We ran rVV10 on 2H-NbTe$_{2}$ and found that its electronic density of states near the Fermi level (within about 0.2 eV) is 1.084 states/eV per atom, its isotropic shear modulus μ (Hill approximation) is 17.21 GPa, its Young's modulus E in the Hill approximation is 44.72 GPa, its elastic modulus C$_{11}$ is 87.79 GPa, its elastic modulus C$_{12}$ is 28.27 GPa and its elastic modulus C$_{13}$ is 14.57 GPa.